DFT results

At the hybrid DFT (HSE06) level, an O vacancy with added H near the interface of SiO2 on the polar faces of GaN (2.5 Å into the amorphous SiO2 from interface 1, the Ga face, (0001), of GaN against SiO2) (remark: one site in one model; the passivant doesn't stay bonded at the defect; not checked against measurements) shows a binding energy of H relative to an interstitial H 3.9 Å into the amorphous SiO₂, E_F at the conduction-band minimum of GaN (positive = bound) of 0.87 eV.